Simulation summary

compound	method	remark	log10 of the forward rate constant in s⁻¹ (200 °C, per site at unit coverages)	log10 of the forward rate constant in s⁻¹ (300 °C, per site at unit coverages)	log10 of the forward rate constant in s⁻¹ (400 °C, per site at unit coverages)	log10 of the backward rate constant in s⁻¹ (300 °C, per site at unit coverages)
the reaction SiBr* + H* → HBr* + Si* on Si-terminated hexagonal MoSi2(10-11)	harmonic transition-state theory on r2SCAN+rVV10//rev-vdW-DF2	the same calculation in rev-vdW-DF2 missed its lab check on barriers	-7.9	-4.2	-1.7	7.5